Calculated properties

DFT-HSE06 predicts that magnesium orthotellurate (C2/c, no. 15) has a theoretical direct band gap of 4.85 eV.